r²SCAN gives Rb2TeI4Cl2 (I4/mmm, #139) an E_form of -1.07 eV atom⁻¹.

r²SCAN predicts that LiMg2Ag (Fm-3m) has an E_form of -0.19 eV atom⁻¹.

r2SCAN+rVV10 gives Na5O2Cl (Cmmm, #65) an E_form of -1.50 eV atom⁻¹.

r²SCAN predicts that Mg(HCO2)2 (P21/c, #14) has an E_form of -1.42 eV atom⁻¹.